1. Au2Sn3Pb (Pn-3m): LDA (remark: doubtful: it includes the strain energy of another functional's geometry) formation energy from the elements -0.10 eV/atom
2. monoclinic Ru2SrGeAs (#8): r2SCAN formation energy from the elements -0.67 eV/atom